DFT results

1. B–P pair (neutral atoms, isolated), lowest electronic state found, relative to the separate atoms: scalar-relativistic LDA (remark: not checked against measurements) pair potential V(r) at r = 1.3 Å -0.063 eV, pair potential V(r) at r = 1.4 Å -2.423 eV, pair potential V(r) at r = 1.5 Å -3.660 eV
2. B3-type AlN:Hf with cation-site occupancies of 12.5% Hf and 4.17% compensating vacancies, stress-free, one quasi-random Al40Hf6N48 cell: DFT (PBEsol) (remark: not checked against measurements) total energy relative to the wurtzite structure 85.8 meV per formula unit